Simulation summary

Compound & Space group & Theory & Result & experiment \\
\hline
Sr3Nb2CS4 & P21/c & r²SCAN & density 4.29 g/cm³; energy above competing phases 72 meV/atom; cohesive energy 5.56 eV/atom; states at Fermi level 0.17 per eV per atom & - \\
orthorhombic FeBaTe$_3$ & Pca2$_1$, orthorhombic & r²SCAN & density 5.77 g/cm³; energy above competing phases 81 meV/atom; cohesive energy 3.53 eV/atom; states at Fermi level 0.13 per eV per atom & - \\
monoclinic RuScFeO$_5$ & P2/m, monoclinic & r²SCAN+U & density 4.87 g/cm³; energy above competing phases 68 meV/atom & - \\
tetragonal MnDySi & P4/nmm, tetragonal & r²SCAN & density 7.11 g/cm³; energy above competing phases -11 meV/atom; states at Fermi level 0.45 per eV per atom & - \\
orthorhombic Cu$_4$Ti$_3$Ca$_3$ & Pmma, orthorhombic & r²SCAN & density 4.08 g/cm³; energy above competing phases 17 meV/atom; cohesive energy 3.68 eV/atom; states at Fermi level 0.56 per eV per atom & - \\
triclinic SnGaCa$_2$N$_3$ & P$\bar{1}$, triclinic & r²SCAN & density 4.96 g/cm³; cohesive energy 4.21 eV/atom & - \\
calcite CaCO$_3$ & - & r²SCAN & density 2.71 g/cm³; energy above competing phases -223 meV/atom; cohesive energy 6.08 eV/atom & density 2.71 g/cm³ (calcite, at STP), cohesive energy 2849.3 kJ/mol (298 K, standard enthalpy of atomisation) \\
orthorhombic ZrZn$_2$S$_4$ & Pnnm, orthorhombic & r²SCAN+rVV10 & density 4.04 g/cm³; energy above competing phases 32 meV/atom; cohesive energy 4.39 eV/atom & - \\
monoclinic SnFeSe$_3$ & P2$_1$/m, monoclinic & r²SCAN+rVV10 & density 5.62 g/cm³; energy above competing phases 58 meV/atom; cohesive energy 3.67 eV/atom; states at Fermi level 0.44 per eV per atom & - \\
Co1 Ga1 Sb3 Sn2 & Pmn2$_1$, #31 & r²SCAN+rVV10 & density 7.41 g/cm³; energy above competing phases 96 meV/atom; cohesive energy 3.36 eV/atom; states at Fermi level 0.41 per eV per atom & - \\
tetragonal Co$_2$Th & I4$_1$/amd, tetragonal & r²SCAN & density 10.44 g/cm³; energy above competing phases 41 meV/atom; cohesive energy 5.21 eV/atom; states at Fermi level 0.60 per eV per atom & - \\
rhombohedral Au$_3$V$_2$P$_3$ & R$\bar{3}$m, rhombohedral & r²SCAN+rVV10 & density 10.51 g/cm³; energy above competing phases 102 meV/atom; cohesive energy 4.39 eV/atom; states at Fermi level 0.46 per eV per atom & - \\